Calculated properties

crystal; space group; functional; result
calcium magnesium tungstate; C2/m, #12; r²SCAN shifted to the HSE06 gap; "static refractive index n(0) 2.05; optical permittivity ε_opt 4.19; real refractive index (589 nm) 2.10; zero-frequency electronic birefringence Δn(0) 0.018; birefringence value (Δn) at λ = 589 nm 0.020; Abbe's number 26"
Y₂RuGe; Amm2, #38; DFT-r2SCAN; enthalpy of formation -0.67 eV atom⁻¹
Ca₂PtAu; P2₁/m, #11; DFT-r2SCAN; V/N 23.9 A^3/atom
BaPr₂MnS₅; I4/mcm, #140; DFT-r2SCAN; "EFG Vzz (Ba) -3.48 ×10²¹ V/m²; asymmetry parameter η of the Ba EFG tensor 0.00; abs(CQ) for Ba 19.8 MHz; highest nuclear quadrupole resonance frequency of barium 9.92 MHz; EFG Vzz (Mn) -3.60 ×10²¹ V/m²; asymmetry parameter η of the Mn EFG tensor 0.00"